{"formula": "Ti10Ga3Sb3", "sg": "P-62m", "xc": "r2SCAN meta-GGA", "3d-projected local density of states at the Fermi level per eV per titanium atom": 0.89, "4s-projected local density of states at the Fermi level per eV per gallium atom": 0.004, "4p-projected local density of states at the Fermi level per eV per gallium atom": 0.076, "5s-projected local density of states at the Fermi level per eV per antimony atom": 0.003, "5p-projected local density of states at the Fermi level per eV per antimony atom": 0.054}